Crystal	Symmetry	Case	Theory	Remark	Result
ScLuBiAlO6	R3	-	DFT (PBE)	-	heat of formation -2.68 eV/atom
In₂SSe	P-6m2, no. 187	-	PBE+D3(BJ)	-	elastic stiffness c13 12.83 GPa; elastic stiffness c33 37.64 GPa; elastic stiffness c44 9.15 GPa; Hill-averaged Poisson ratio 0.275
sinoite (N₂OSi₂)	-	at 16 GPa	DFT-LDA	without LO-TO splitting	ω_max(Γ) 1060 1/cm
AlGaInSb₃	Cc, no. 9	-	r2SCAN meta-GGA	-	orientationally averaged effective hole mass (harmonic average) 0.104 m_0; configurational energy relative to the ordered Cm structure containing 71% unlike pairs -1.406 meV/atom
phenacite-type Ge₃N₄	-	-	DFT (PBE)	-	effective mass of electrons 0.21 m_0
MoSe₄Sn	P-3m1, no. 164	-	optB88-vdW	-	D(E) averaged from about 0.4 eV below to about 0.4 eV above E_F 0.314 states/eV per atom
O₆Pb₂TiZr	Pmm2, no. 25	-	r2SCAN meta-GGA	doubtful: it includes the strain energy of another functional's geometry	heat of formation -2.61 eV/atom
CoGe₂VZn	Pmma, no. 51	-	DFT (PBE)	-	lattice parameter a 5.249 Å; lattice parameter b 3.946 Å; unit cell dimension c 7.034 Å